Calculated properties

Compound	Symmetry	Case	Theory	Result
KICl2	P2_1/c	neutral Cl on the I site (ClI) (3-fold site), 32-atom cell, from the pure elements	DFT-PBEsol	defect formation energy 0.5 eV
WSSe	R3m	nanosheet, 3 layers	PBE+D3(BJ)	mean NN distance 2.453 Å; geometric thickness (center to center of the outermost atoms) 15.66 Å; mean spacing of neighbouring layers 6.200 Å
CoNiAl2	P21	(001) surface, 13.7 Å film	PET-OMat-S (machine-learned potential)	γ_surf 2.5 J/m^2
(001)-oriented thenardite-type Ag2SO4 surface	-	15.3 Å film	HSE06@PBE	calculated min. direct gap 2.923 eV
RuPdGe2	P2_1	-	SevenNet-0 (machine-learned potential)	isotropic shear modulus μ (Hill approximation) 17.51 GPa; E_Hill 49.49 GPa; Hill-averaged Poisson ratio 0.413; speed of sound (longitudinal, polycrystalline) 3.503 km/s; speed of sound (shear waves, polycrystal) 1.350 km/s; θ_D from the mean sound velocity 183.8 K
SnO	Pmn2_1	nanosheet, 1 layer	PBE+D3(BJ)	harmonic mean of the directional hole effective masses 1.013 m₀
TaNb2Ge6	C222	-	DFT-PBEsol	DOS within ~0.4 eV of E_F 0.347 states/eV per atom; mixing energy relative to TaGe2 and NbGe2 in the P6222 structure -1.200 meV/atom
(11-20)-oriented Mg3STe2 surface	P3m1	4.4 Å film	SevenNet-l3i5 (machine-learned potential)	γ_surf 0.2 J/m^2
ZrN	-	slab cut parallel to the (10-10) plane, about 8 Å thick, with Ti for the outermost Zr	DFT-PBE	work function φ 3.1 eV
AlGa3NAs3	Cm	-	DFT-PBE	average volume per atom 20 Å³/atom
GaSbTe3	R3m	sheet, 2 layers	PBE+D3(BJ)	cleavage energy 0.5 J/m^2
CuPt-ordered AlGaAs2	R3m	(11-20) surface, 12.2 Å film	HSE06@PBE	E_vac − E_VBM 5.5 eV